Computed values

r2SCAN run on hexagonal WC in P6̄m2, no. 187, Os solute, chemical potentials bounded by the elemental phases or spontaneous vacancy formation, competing compounds not considered (remark: this method missed its lab check) finished: equilibrium activation energy for diffusion by the W vacancy mechanism, relative to its most stable site (W-rich limit) = 10.48 eV, activation energy for W-vacancy-mediated diffusion at equilibrium under C-rich conditions, referenced to the most stable site = 10.02 eV